DFT results

We ran r2SCAN on the (100) surface of Fe2Pd3Ni (C2/m) (7.9 Å film) and found that its net spin moment is 1.43 μ_B/atom. We ran PBEsol on the point defect v<sub>O</sub>[0] (site 3 of 3) in SrTiVO<sub>5</sub> (C2/c) (calculated in a cell of 32 atoms) (remark: doubtful: differences from other cells or methods may come from unequal k-meshes, smearings or other settings) and found that its largest local magnetic moment (spin contribution) is 1.375 Bohr magnetons.